Calculated properties

Al₂TaSbO₈ (P2) | DFT-PBEsol (remark: doubtful) | hole conductivity effective mass (directional harmonic mean): 1.549 mₑ
CsCu₂Cl₃ (Cmcm) | GLLB-SC | hole conductivity effective mass (directional harmonic mean): 2.982 mₑ
Cs4Cu6Te5 (P31m), +0.8% biaxial strain in the (11-20) plane | DFT-PBE | hole conductivity effective mass (directional harmonic mean): 1.856 mₑ | E(ε) − E(0): -0.031 meV atom⁻¹ | mean in-plane stress σ_∥ (positive = tensile): 0.003 GPa
Cd₃In₂O₆ (R3m) | mBJ | hole conductivity effective mass (directional harmonic mean): 1.339 mₑ
LiYF2I2 (R3m) | optB88-vdW | hole conductivity effective mass (directional harmonic mean): 0.778 mₑ
W2SSe3, sheet, +2% uniaxial strain in its plane, at right angles to a shortest lattice vector | GFN1-xTB (tight binding) | hole conductivity effective mass (directional harmonic mean): 0.772 mₑ | E(ε) − E(0): 3.950 meV atom⁻¹ | uniaxial stress (tension positive): 2.010 N/m
ordered InSe₀.₅S₀.₅, atomically thin sheet, both in-plane lattice constants changed by +1% | DFT (r2SCAN) | hole conductivity effective mass (directional harmonic mean): 3.522 mₑ
beta-Si₃N₄, biaxially strained by -2% in the (0001) plane | DFT-PBEsol | hole conductivity effective mass (directional harmonic mean): 0.949 mₑ | mean in-plane stress σ_∥ (positive = tensile): -11.38 GPa